First-principles data

| formula | symmetry | system | theory | quadrupole coupling eQVzz/h of ⁷⁵As [MHz] | field-gradient asymmetry η | net spin on the atom (in its Voronoi cell) [electrons] | net p spin on the atom (in its PAW sphere) [electrons] |
|---|---|---|---|---|---|---|---|
| zinc-blende gallium monoarsenide | F-43m | Hf_Ga center, charge 0, spin 1/2, about D2 symmetry, nucleus: As with 4 Ga at 2.44 to 2.46 Å, 6.23 Å from the atom with the most spin, mean of 4 alike | HSE06 | -5.61 | 0.15 | 0.005 | 0.002 |